{"compound": "AgCu₂O₄", "space_group": "Pnnm", "method": "PBE", "density [g/cm³]": 5.48, "energy above competing phases [meV/atom]": 61, "cohesive energy [eV/atom]": 3.47, "states at Fermi level [per eV per atom]": 0.54}